We ran OFR2 on NaLuS2 (sodium lutetium sulfide) (R-3m, No. 166) (+3% (0001) biaxial strain, out-of-plane dimension fixed) and found that its strain energy E_s is 16.26 meV/atom and its half-trace of the in-plane stress tensor (compression negative) is 4.076 GPa.